Simulation summary

At the r2SCAN meta-GGA level, La2NiZnC (P4/mmm) shows a dNN(Ni–C) of 1.82 Å, a dNN(La–C) of 2.70 Å and a dNN(La–Zn) of 3.25 Å.
According to r2SCAN+rVV10, Ba5Ag2N (Fmmm) has a D(EF) of 0.71 per eV per atom.
At the r2SCAN+U level, K₄PuF₁₀ (C2/m) shows an occupation n_3p per K atom of 6.0, a mean energy of the filled potassium 3p states measured from the valence band edge of -9.29 eV, an occupation n_6d per Pu atom of 1.2, a mean energy of the filled plutonium 6d states measured from the valence band edge of -2.64 eV, an occupation n_5f per Pu atom of 4.4 and a mean energy of the filled plutonium 5f states measured from the valence band edge of -1.09 eV.
At the r2SCAN meta-GGA level, VFeRu₃ (P-1) shows an average Bader charge of V of 1.09 e, an average Bader charge of Fe of 0.25 e and an average Bader charge of Ru of -0.45 e.
At the r2SCAN+rVV10 level, Y₂ScSb₂ (P4/mbm) shows a shear modulus of elasticity of 47.4 GPa, an E of 117 GPa, a lateral contraction ratio ν of 0.23, a ρ of 5.85 g/cm³, a hydrostatic bulk modulus of 71.5 GPa and a universal anisotropy index (5G_V/GR + KV/KR − 6) of 0.09.
According to r2SCAN meta-GGA, LaCu2As2O4Te2 (C2/m) has an imaginary part of the interband dielectric function at 3 eV of 3.7 and an imaginary part of the interband dielectric function at 5 eV of 6.7.
At the r2SCAN meta-GGA level, Cs3Rb4KF8 (R-3m) shows an EFG tensor eigenvalue Vzz for Cs of 3.84 ×10²¹ V/m², an EFG asymmetry (Cs) of 0.05, an abs(CQ) for Cs of 0.318 MHz, a highest zero-field quadrupole resonance frequency of the Cs nuclei of 0.068 MHz, an EFG tensor eigenvalue Vzz for K of -0.79 ×10²¹ V/m² and an EFG asymmetry (K) of 0.00.
According to r2SCAN+rVV10, NbS₃ (niobium trisulfide) (P2₁/m) has a shear modulus of elasticity of 33.0 GPa, an E of 83.0 GPa, a lateral contraction ratio ν of 0.26, a ρ of 4.32 g/cm³, a hydrostatic bulk modulus of 47.2 GPa and a universal anisotropy index (5G_V/GR + KV/KR − 6) of 4.3. In the lab, NbS3 (distorted ZrSe3 type, P-1) shows a density of 4.143 g/cm³.